Computed values

crystal, symmetry, system, functional, remark, result
rutile TiO2 with 1 Al for Ti and 1 Ta for Ti in 8 formula units, -, "lowest arrangement found, (001) film at 0% biaxial strain, space group Cm", GGA-PBEsol, not checked against measurements, "lowest zone-center optical phonon (24-atom cell, no LO-TO splitting) 52 cm-1; highest zone-center optical phonon (24-atom cell, no LO-TO splitting) 837 cm-1"
Cl on O's site in amorphous In-Ga oxide (In:Ga = 3:1), -, "at an O site originally bonded to Ga at 1.84 Å, Ga at 1.98 Å, In at 2.24 Å, In at 2.43 Å", r2SCAN meta-GGA, a learned potential made the glass; not checked against measurements; one site in one model; includes a lasting rearrangement of the glass, "reaction energy of filling the O vacancy (negative if favourable) (from ½Cl2, charge 0 when empty and +1 when filled, Fermi level at the conduction band minimum) -2.05 eV; reaction energy of filling the O vacancy (negative if favourable) (from ½Cl2, charge +2 when empty and +1 when filled, Fermi level at the conduction band minimum) -0.81 eV"
low-density amorphous structure of InGaZnO4 at 5.53 grams per cubic centimetre, -, "Zn atom (neighbours O at 1.96, 1.99, 2.02 and 2.04 Å; nearest metal In at 2.99 Å; 2.67 Å from the defect) at interstitial H (charge +1; as a hydroxyl; nearest metals Zn at 2.4 Å, Zn at 2.5 Å, Zn at 2.7 Å, In at 3.1 Å and Ga at 3.4 Å)", r2SCAN meta-GGA, "not checked against measurements; a learned potential made the glass; includes a lasting rearrangement of the glass; without the cell's charged background, about 0.2 eV higher per unit of positive charge; with the core hole its sign may differ", initial-state Zn 1s binding-energy shift (relative to its element's mean in the defect-free film) 0.05 eV; initial-state Zn 1s binding-energy shift (relative to the same atom without the defect) -0.22 eV
dissociation of adsorbed CH3NH into CH2NH* and H* on Al-terminated Al3Ta(110), -, -, r²SCAN+rVV10//rev-vdW-DF2, not checked against measurements, reaction energy (each species adsorbed separately) 1.30 eV
amorphous indium gallium zinc oxide with an atomic ratio of In:Ga:Zn = 5:1:6, -, "O atom (neighbours Zn at 2.00 Å (which has 4 O), In at 2.10 Å (5 O), In at 2.11 Å (6 O), Zn at 2.13 Å (4 O); 2.59 Å from the defect) at an O vacancy (charge 0; the missing O was bonded to 2 In and 2 Zn; nearest metals In at 1.4 Å, Zn at 2.2 Å, Zn at 2.6 Å, Zn at 2.6 Å and In at 2.7 Å), broadening width 1 eV, energies corrected to reproduce the experimental peak in ZnO", r²SCAN with half a core hole, such values missed their lab check; a learned potential made the glass, onset of the O K-edge absorption (where the cross-section reaches 0.25 Mb) 531.22 eV; centroid of the O K-edge absorption (over 528 to 548 eV) 538.81 eV; peak energy of the O K-edge absorption (1st of 3 peaks) 534.1 eV; peak energy of the O K-edge absorption (2nd of 3 peaks) 539.6 eV; peak energy of the O K-edge absorption (3rd of 3 peaks) 545.5 eV
diamond cubic silicon, -, "monovacancy adjacent to a Cl interstitial defect (V_Si–Cl_i), most stable geometry for each charge state", HSE06 hybrid DFT, -, "relaxation volume (charge +2, Fermi level at the valence band top) 11.0 Å³; relaxation volume (charge +2, Fermi level at the conduction band bottom) 5.3 Å³; slope of the formation energy with tensile biaxial strain in the (001) plane (charge +2, Fermi level at the valence band top, minimum over orientations) -97 meV/%; slope of the formation energy with tensile biaxial strain in the (001) plane (charge +2, Fermi level at the valence band top, maximum over orientations) -59 meV/%; slope of the formation energy with tensile strain under uniaxial stress along [110] (charge +2, Fermi level at the valence band top, minimum over orientations) -46 meV/%; slope of the formation energy with tensile strain under uniaxial stress along [110] (charge +2, Fermi level at the valence band top, maximum over orientations) -9 meV/%"
Mg/Zr co-substituted wurtzite GaN with cation-site fractions of 16.7% Mg and 16.7% Zr, -, "(0001) thin film under +2% biaxial strain, one quasirandom Ga32Mg8Zr8N48 supercell, monodomain state", r²SCAN+rVV10, this method missed its lab check, "piezoelectric constant d33,f of a clamped film (along its normal) 11.81 pm/V"
H interstitial at the asymmetric Σ75 (3 -4 0)/(2 -11 10) grain boundary in bcc Mo (52.2°), -, "MLFF-screened site, rank 1 out of 210 counting from the most stable, areal solute concentration 0.67 atoms/nm²", RPBE, not checked against measurements, segregation energy from its most stable site in bulk Mo (negative if bound) -0.87 eV
bond scission in Mo(NH)(OH)* to give Mo(OH)* and NH* on a β-Mo2N(001) slab terminated by Mo and N atoms, -, -, RPBE//rev-vdW-DF2, this method puts whole depositions too far uphill, reaction energy (each species adsorbed separately) 0.66 eV
hydroxyl-terminated α-Al2O3(0001) at a bridging OH coverage of 15.3 nm⁻², -, "O atom (in a molecule with no bond to the surface; bonded to H and C; accepting 2 H bonds from O, donating an H bond to O) of intact adsorbed iPrOH, surface concentration Γ = 0.73 nm⁻²", r²SCAN+rVV10, -, bond length O-H 1.00 Å; bond length O-C 1.42 Å; shortest hydrogen-bond length from H to its acceptor (accepted from O) 1.97 Å; hydrogen-bond length from H to its acceptor (donated to O) 1.63 Å; height above the adsorbate-free surface's top heavy atom 2.3 Å
pair of neutral Li and Br atoms in vacuum, -, "lowest state found, a positive value means Br is the positive end of the dipole", scalar-relativistic r²SCAN, -, dipole moment (0.1 Å apart) 0.21 D; dipole moment (0.125 Å apart) 2.32 D; dipole moment (0.15 Å apart) 2.83 D; dipole moment (0.2 Å apart) 3.72 D; dipole moment (0.25 Å apart) 4.20 D; dipole moment (0.3 Å apart) 4.50 D
interstitial H in a stack of monoclinic HfO2(010) between Mo(110) electrodes with 5.6 more O per nm², -, "interface #1, 1.6 Å from the electrode's outermost atomic layer, 9.4×10¹³/cm²", GGA-PBEsol, one site in one model, number of Bader electrons that the electrode gains from the defect -0.26; Bader charge of the H atom -0.45 e
alpha-gallium nitride, -, "N-site As adjacent to a Ga vacancy (As_N–V_Ga), net spin moment: 0 μB for charge -1, 1 μB for charge -2", HSE06 hybrid DFT, the same atoms are lower as another defect; one charge is never the lowest (negative U), mass-weighted displacement ΔQ between the charge states (-1/-2) 2.27 amu^½ Å; largest displacement of an atom between the charge states (-1/-2) 0.19 Å
the intermediate in the aqueous cleavage of the Ge-O bond of GeH3-OH by HF2⁻, -, "3 further explicit waters, etchant at 1 mol/L, associative path; at this point: adduct", ωB97M-V/SMD//B3LYP-D4, -, Ge-O Wiberg bond order (bond to the leaving group) 0.26; intrinsic atomic orbital charge on the central Ge 0.85 e; intrinsic atomic orbital charge on the leaving O -0.77 e; Ge-F Wiberg bond order (new bond) 0.46
surface site with coordination number 5 on α-AlF3(01-12), -, "reaction Al(hfac)* + F* + Hhfac(g) → Al(hfac)2* + HF(g) at a top Al atom (originally bonded to 5 F), 1.92 nm² surface cell", rev-vdW-DF2//r²SCAN+rVV10, not checked against measurements; a state may be metastable, reaction energy of the ligand's uptake 1.22 eV
gaseous ReO2Br, -, name: bromodioxorhenium, ωB97M-V//ωB97X-D3(BJ), -, Re 5d share of the extra electron's orbital in the relaxed anion 68 %; O 2p share of the extra electron's orbital in the relaxed anion 15 %; Br 4p share of the extra electron's orbital in the relaxed anion 9 %; root-mean-square radius of the extra electron's orbital in the relaxed anion 1.5 Å
the gas-phase dissociation MoSF2 → MoSF + F, -, -, B2GP-PLYP-D3(BJ)//ωB97X-D3(BJ), not checked against measurements; spin-contaminated, bond dissociation energy at 0 K 5.29 eV
gaseous GeCl2(OiPr), -, name: dichloro(isopropoxo)germanium, ωB97M-V//ωB97X-D3(BJ), the ion is at best metastable, change in the cation's energy on relaxing from the neutral's geometry -1.17 eV
"polar orthorhombic (Pca21) ZrO2 with Y on 3.12% of the cation sites, Sc on 3.12% of the cation sites and compensating vacancies on 1.56% of the O sites", -, "stress-free, one quasi-random Zr30YScO63 cell, lowest unconstrained path found for polarization reversal in 32 formula units", r²SCAN+rVV10, not checked against measurements, switching barrier 27.6 meV per formula unit
ZrO2 (polar orthorhombic Pca2₁) doped with Ca on 3.12% of the cation sublattice and charge-balanced by vacancies on 1.56% of O sites, -, "(001) film, +1% biaxial strain, Zr31CaO63 SQS cell, single domain, axis 1 = long axis, axis 3 ∥ P (fluorite reference)", r2SCAN meta-GGA, not checked against measurements, elastic constant C11 288 GPa; elastic constant C22 361 GPa; elastic constant C33 357 GPa; elastic constant C23 115 GPa; elastic constant C13 86 GPa; elastic constant C12 101 GPa
perovskite BaTiO3 with 1 Ba replaced by Ca in a supercell of 8 formula units, -, "fully relaxed, R3m, pseudocubic setting, a ≤ b ≤ c", PBEsol on r²SCAN+rVV10 geometries, not checked against measurements; functionals give different space groups, mean Born effective charge of Ba along a 2.79 e; mean Born effective charge of Ba along b 2.79 e; mean Born effective charge of Ba along c 2.79 e; mean Born effective charge of Ca along a 2.61 e; mean Born effective charge of Ca along b 2.61 e; mean Born effective charge of Ca along c 2.61 e
TiCl4 on hydroxylated wurtzite ZnO(0001) (5.6 bridging OH/nm²), -, "coverage 0.92 × 10¹⁴ cm⁻², molecular state", r²SCAN+rVV10, the slab has an unscreened polarization field; a bond of the surface opens, deformation energy of the surface 3.65 eV; deformation energy of the adsorbate 2.70 eV; interaction energy of the deformed adsorbate and surface -10.13 eV; nonlocal dispersion term of the adsorption energy -0.50 eV; zero-point energy change on adsorption 0.03 eV; highest harmonic wavenumber of the adsorbate 910 cm-1
H-terminated 4H-SiC(0001), -, "neutral P atom on C's site, 0.98 nm² supercell", r²SCAN+rVV10, "a state is metallic, and so sensitive to the k-mesh", "change in the cell's outward dipole (with P in the second atomic layer, from the slab with P in the sixth atomic layer) 0.19 e Å; change in the cell's outward dipole (with P in the fourth atomic layer, from the slab with P in the sixth atomic layer) 0.07 e Å"
(111) surface of TiN with a full oxygen overlayer where the next nitrogen layer would lie and hydrogen on every third oxygen atom, -, "N atom (in NH3, which has no bond to the surface; bonded to 3 H; accepting an H bond from O) of reacted NH2 (turned into NH3 (with H from the slab, with no bond to the surface)), surface concentration Γ = 1.08 nm⁻²", RPBE ΔSCF on r²SCAN+rVV10 geometries, "not checked against measurements; an idealized termination; other products may be lower; a charge-transfer final state, so the main line may lie higher", "core-level N 1s binding-energy shift (relative to N bonded to 3 H in gaseous NH3, after adding the adsorbate-free surface's work function) -1.52 eV"
gaseous CH2CHCFCF, -, -, ωB97M-V//ωB97X-D3(BJ), not checked against measurements, adiabatic ionization energy (the cation is rearranged) 6.79 eV
amorphous In-Ga-Zn oxide (In:Ga:Zn = 2:1:2), -, "Ga atom (neighbours O at 1.85, 1.86 and 1.87 Å; H at 1.67 Å; nearest metal Zn at 3.08 Å; 1.67 Å from the defect) at an O vacancy holding one H (charge -1; as H on metal; the missing O was bonded to 2 Ga and 1 Zn; nearest metals Zn at 1.7 Å, Ga at 1.8 Å, Ga at 2.6 Å, Zn at 2.9 Å and In at 3.2 Å)", r2SCAN meta-GGA, "such values missed their lab check; a learned potential made the glass; it may ionize in a larger cell; metals trap two of the electrons, and in HSE06 such forms are almost never as stable as charge +1; includes a lasting rearrangement of the glass", quadrupole coupling C_Q of ⁷¹Ga 25.9 MHz; field-gradient asymmetry η 0.58
pair of neutral As and Ru atoms in vacuum, -, "state: lowest found, energy reference: free atoms", scalar-relativistic ωB97M-V, not checked against measurements, interaction energy (0.3 Å apart) 9078.4 eV; interaction energy (0.35 Å apart) 6057.9 eV; interaction energy (0.4 Å apart) 4219.7 eV; interaction energy (0.45 Å apart) 3058.6 eV; interaction energy (0.5 Å apart) 2195.6 eV; interaction energy (0.6 Å apart) 1160.9 eV
pair of neutral Mn and Cs atoms in vacuum, -, "head-on impact, CM-frame energies, lowest electronic state obtained", scalar-relativistic LDA, not checked against measurements, distance of closest approach (at 1000 eV) 0.619 Å; distance of closest approach (at 3000 eV) 0.4441 Å
dissociative electron attachment to gas-phase SeCl(NH2) yielding Se(NH2)⁻ + Cl, -, -, CCSD(T)//ωB97X-D3(BJ), not checked against measurements, thermochemical threshold energy at 0 K 1.13 eV
Si-Si bond cleavage in SiH2(OH)-SiH(SiH3)2 (a cluster model of silicon) by HF in aqueous solution, -, "plus 3 explicit H2O, etchant conc. 1 M, proceeding associatively", LC-ωPBE-D3(BJ)/SMD//B3LYP-D4, this method missed its lab check, "Gibbs energy barrier at 25 °C (largest rise from the reactants or any minimum reached first) 88.8 kJ/mol; log10 of the Eyring rate per bond in s⁻¹ (25 °C, 1 mol/L of etchant) -2.8"
wurtzite CdSe, P63mc, interstitial Cr, r²SCAN+rVV10, a lower state may be missing, "unpaired electrons (charge +2) 4; unpaired electrons (charge +1) 5; local moment on the Cr atom (charge +2, in its PAW sphere) 3.49 μB; local moment on the Cr atom (charge +1, in its PAW sphere) 3.90 μB"
dried amorphous SiO2 surface exposing strained Si sites (free OH density 1.4 nm⁻²), -, "reaction C4H9S* → C4H8 + SH* at a full inhibitor layer of butanethiol (bound by BuSH → C4H9S* + H*; 0.7 per nm²), 1.45 nm² supercell", HSE06-D3(BJ)//r²SCAN+rVV10, r2SCAN+rVV10 missed its lab check on layers' densities and losses; one patch of a glass that a learned potential made; the slab has a lower form, activation barrier 2.52 eV; reaction energy (to the adsorbed products) 0.94 eV; reaction energy (to the separated products) 1.45 eV; desorption energy of the gaseous product 0.51 eV